DFT results

According to DFT (r2SCAN), Co3Fe5 in Im-3m has a total magnetic moment per atom of 2.38 μB per atom.

According to r2SCAN+rVV10, Ta2Ru4CdSn in I41/amd has a bulk modulus of 250 GPa.

At the a fit to the RPA's screening (on r2SCAN's bands) level, AlF3 in Im-3 shows an inverse screening radius of 1.49 Å⁻¹.

At the hybrid DFT (HSE06) level, BiTa3O9 in Pc shows a total magnetic moment per atom of 0.00 μB per atom.

At the phonons alone in r2SCAN, at 300 K level, Al2CoFe7Si6 in R-3m (spin-orbit: if heavy) shows a phonon contribution to the electrical resistivity at 300 K of 3.26 uOhm cm and a r2SCAN electron mean free path at 300 K, including any spin-orbit correction of 74.7 nm.

According to the Boltzmann equation for a metal (r2SCAN, scaled by Ziman's formula, with PBEsol's spin-orbit correction), D019 WIr3 in P63/mmc (spin-orbit: if heavy) has a phonon-limited resistivity at 77 K from the Ziman formula (r2SCAN, including any spin-orbit correction) of 3.24 uOhm cm.

At the DFT (r2SCAN) level, BCoFe in Fmmm shows an average volume per atom of 8.8 Å^3/atom.

At the DFT (r2SCAN) level, wurtzite-derived CdGeN2 shows a G-modulus of 76 GPa and an elastic modulus (E) of 196 GPa.